Simulation summary

r2SCAN+rVV10 shifted to the HSE06 gap predicts that Rb3Mg2CdCl9 (P-3m1) has an optical absorption edge at 1 μm⁻¹ (direct transitions only) of 5.22 eV, a calculated absorption onset relative to the band gap of 0.43 eV, an optical absorption edge at 10 μm⁻¹ (direct transitions only) of 6.39 eV, an absorption coefficient at 589 nm from direct transitions of 0.00 per μm and a theoretical maximum power conversion efficiency of a 0.5 μm thick solar cell from direct absorption of 0.0 %. r²SCAN predicts that orthorhombic Ga4 Ir2 Sc1 Zr1 (Amm2) has a magnitude of the Zr quadrupole coupling constant of 37.8 MHz and a Zr NQR frequency ν_NQR (highest line) of 10.6 MHz. r²SCAN gives orthorhombic Au2 Pd3 Zr1 (Cmmm) a volume-specific absorption cross-section σ_abs/V of a small sphere in H₂O (400–700 nm) of 11 μm²/μm³ and a volume-specific absorption cross-section σ_abs/V of a small sphere in H₂O (700–1350 nm) of 4.1 μm²/μm³. r²SCAN predicts that Ti4AgZn (P4/mmm) has a minimum Ti–Zn interatomic distance of 2.74 Å, a distance between nearest titanium atoms of 2.80 Å and a minimum Ti–Ag interatomic distance of 2.90 Å. r²SCAN gives tetragonal KCmMo2O8 (I-4) an energy offset ΔE to the next same-spin valence band of 0.03 eV. r²SCAN gives Sr2Au4Zn3Si (P-4m2) an Au 5d orbital occupancy per atom of 9.8, a centroid of the occupied Au 5d PDOS (E_F = 0) of -5.04 eV, a Zn 3d orbital occupancy per atom of 10, a centroid of the occupied Zn 3d PDOS (E_F = 0) of -7.63 eV, a Si 3p orbital occupancy per atom of 3.5 and a centroid of the occupied Si 3p PDOS (E_F = 0) of -3.16 eV. HSE06 gives Na2Li2ZrO4 (C2/m) a calculated electronic band gap of 5.05 eV. r²SCAN gives MgAgAs-type HoPdSb a mean atomic volume of 23.3 Å³ per atom. r²SCAN predicts that orthorhombic Al5 Hf6 Nb1 (Cmmm) has a ρλ product along the least favorable axis of 27.1 ×10⁻¹⁶ Ω m². r2SCAN+U gives BaLaCuRuO6 (I-4) a principal component of the electric field gradient at the ruthenium site of -4.97 ×10²¹ V/m², a quadrupole asymmetry parameter for ruthenium of 0.00, a magnitude of the Ru quadrupole coupling constant of 55.2 MHz and a Ru NQR frequency ν_NQR (highest line) of 16.6 MHz. r²SCAN gives hexagonal Al3 Ca3 Cu1 Sn2 (P-62m) a spectral reflectance R(λ) at 450 nm of 54 %, a spectral reflectance R(λ) at 550 nm of 57 %, a spectral reflectance R(λ) at 633 nm of 58 % and a spectral reflectance R(λ) at 650 nm of 59 %. r²SCAN predicts that monoclinic Fe2 Hf3 Sc2 (C2/m) has a Sc 3d orbital occupancy per atom of 1.8, a centroid of the occupied Sc 3d PDOS (E_F = 0) of -1.43 eV, a Hf 5d orbital occupancy per atom of 3.2, a centroid of the occupied Hf 5d PDOS (E_F = 0) of -1.86 eV, a Fe 3d orbital occupancy per atom of 7.0 and a centroid of the occupied Fe 3d PDOS (E_F = 0) of -1.81 eV. r²SCAN predicts that tetragonal Ag5 Pd4 (I4/mmm) has a distance between nearest silver atoms of 2.81 Å and a minimum Pd–Ag interatomic distance of 2.82 Å. r2SCAN+rVV10 shifted to the HSE06 gap gives monoclinic Br2 F1 Ge1 Rb1 (P21/m) an optical absorption edge at 1 μm⁻¹ (direct transitions only) of 4.50 eV, a calculated absorption onset relative to the band gap of 0.09 eV, an optical absorption edge at 10 μm⁻¹ (direct transitions only) of 4.86 eV, an absorption coefficient at 589 nm from direct transitions of 0.00 per μm and a theoretical maximum power conversion efficiency of a 0.5 μm thick solar cell from direct absorption of 0.0 %. r2SCAN+rVV10 gives monoclinic K2 Na2 Np1 S4 (C2/m) an electron density-of-states effective mass of 11 m₀, a conduction-band effective DOS at 300 K of 9.7e+20 cm⁻³, a splitting between the lowest CB and the next like-spin CB of 0.00 eV, an effective mass of a hole (m*_h) of 5.7 m₀, a density-of-states mass m_d* for holes of 6.4 m₀ and an effective density of states at the valence band edge at 300 K of 4e+20 cm⁻³. r²SCAN predicts that hexagonal Ca1 In1 Zn1 (P63/mmc) (remark: metallic, and in good metals electrons carry most of the heat) has a Pugh ratio (K/G) of 1.27, a compressional wave velocity of 4.27 km s⁻¹, a transverse wave speed c_T of 2.65 km s⁻¹, a v_m of 2.92 km s⁻¹, a Debye temp. of 302 K and an amorphous limit of the lattice thermal conductivity of 0.64 W m⁻¹ K⁻¹.